Simulation summary

Hf2CuAg3 (space group P4mm); DFT (r2SCAN); magnitude of the Hf spin magnetic moment with spin-orbit coupling 0.20 μ_B; net spin magnetic moment including spin–orbit interaction 0.79 μB per formula unit
monoclinic ZrNiPt$_6$ (space group C2/m, No. 12); DFT (r2SCAN); magnitude of the Ni spin magnetic moment with spin-orbit coupling 0.95 μ_B; net spin magnetic moment including spin–orbit interaction 1.05 μB per formula unit
tetragonal Pt$_2$MnAl (space group I4/mmm, No. 139); DFT (r2SCAN); magnitude of the Mn spin magnetic moment with spin-orbit coupling 4.00 μ_B
CeAu2Si2 (space group I4/mmm); DFT (r2SCAN); magnitude of the Ce spin magnetic moment with spin-orbit coupling 0.89 μ_B
orthorhombic UMoC$_2$ (space group Pnma, No. 62); DFT (r2SCAN); magnitude of the U spin magnetic moment with spin-orbit coupling 0.75 μ_B
monoclinic Cs$_3$Bi$_2$PuTe$_6$ (space group C2/m, No. 12); r2SCAN+rVV10; magnitude of the Pu spin magnetic moment with spin-orbit coupling 4.80 μ_B; net spin magnetic moment including spin–orbit interaction 4.86 μB per formula unit
monoclinic Rb$_2$AmBr$_6$ (space group C2/m, No. 12); r2SCAN+rVV10; magnitude of the Am spin magnetic moment with spin-orbit coupling 5.11 μ_B; net spin magnetic moment including spin–orbit interaction 4.89 μB per formula unit
monoclinic Ra$_2$SrNpO$_6$ (space group P2$_1$/c, No. 14); DFT (r2SCAN); magnitude of the Np spin magnetic moment with spin-orbit coupling 0.95 μ_B
monoclinic Cs$_5$NpO$_5$ (space group C2/m, No. 12); r2SCAN+U; magnitude of the Np spin magnetic moment with spin-orbit coupling 0.97 μ_B
PbNiF6 (space group R-3); r2SCAN+U; magnitude of the Ni spin magnetic moment with spin-orbit coupling 1.74 μ_B
TiCuAu4 (space group Pmmm); DFT (r2SCAN); magnitude of the Ti spin magnetic moment with spin-orbit coupling 0.60 μ_B
monoclinic Ba$_2$Cu$_2$PuS$_5$ (space group C2/m, No. 12); DFT (r2SCAN); magnitude of the Pu spin magnetic moment with spin-orbit coupling 3.97 μ_B
rhombohedral CrV$_6$Sb$_3$O$_{24}$ (space group R3, No. 146); r2SCAN+U; magnitude of the Cr spin magnetic moment with spin-orbit coupling 2.33 μ_B; net spin magnetic moment including spin–orbit interaction 3.00 μB per formula unit
tetragonal Na$_2$UNbO$_6$ (space group P4mm, No. 99); r2SCAN+U; magnitude of the U spin magnetic moment with spin-orbit coupling 0.83 μ_B
tetragonal Ta$_4$MoFe (space group P4/mmm, No. 123); DFT (r2SCAN); magnitude of the Fe spin magnetic moment with spin-orbit coupling 1.61 μ_B
monoclinic Rb$_3$InNp$_2$S$_6$ (space group C2/m, No. 12); r2SCAN+rVV10; magnitude of the Np spin magnetic moment with spin-orbit coupling 3.46 μ_B; net spin magnetic moment including spin–orbit interaction 7.74 μB per formula unit
Rb2RuI2Cl4 (space group C2/m); r2SCAN+rVV10; magnitude of the Ru spin magnetic moment with spin-orbit coupling 1.33 μ_B
trigonal HfMo$_3$Fe$_8$ (space group P3m1, No. 156); DFT (r2SCAN); magnitude of the Hf spin magnetic moment with spin-orbit coupling 0.28 μ_B; net spin magnetic moment including spin–orbit interaction 20.56 μB per formula unit
tetragonal BaCuFeAmO$_5$ (space group P4mm, No. 99); r2SCAN+U; magnitude of the Cu spin magnetic moment with spin-orbit coupling 0.39 μ_B; magnitude of the Fe spin magnetic moment with spin-orbit coupling 3.69 μ_B; magnitude of the Am spin magnetic moment with spin-orbit coupling 5.19 μ_B
TaCrGaC (space group P63mc); DFT (r2SCAN); magnitude of the Cr spin magnetic moment with spin-orbit coupling 1.97 μ_B
tetragonal FeNi$_3$Pt$_4$ (space group I4/mmm, No. 139); DFT (r2SCAN); magnitude of the Fe spin magnetic moment with spin-orbit coupling 3.42 μ_B; magnitude of the Ni spin magnetic moment with spin-orbit coupling 0.96 μ_B; magnitude of the Pt spin magnetic moment with spin-orbit coupling 0.39 μ_B; net spin magnetic moment including spin–orbit interaction 7.51 μB per formula unit
cubic TaCoRhGa (space group F$\bar{4}$3m, No. 216); DFT (r2SCAN); magnitude of the Co spin magnetic moment with spin-orbit coupling 1.63 μ_B; magnitude of the Rh spin magnetic moment with spin-orbit coupling 0.33 μ_B; net spin magnetic moment including spin–orbit interaction 1.99 μB per formula unit
monoclinic Na$_2$AcIrO$_6$ (space group P2$_1$/c, No. 14); DFT (r2SCAN); magnitude of the Ir spin magnetic moment with spin-orbit coupling 0.64 μ_B
rhombohedral ThPu$_2$I$_6$ (space group R3m, No. 160); r2SCAN+rVV10; magnitude of the Pu spin magnetic moment with spin-orbit coupling 5.17 μ_B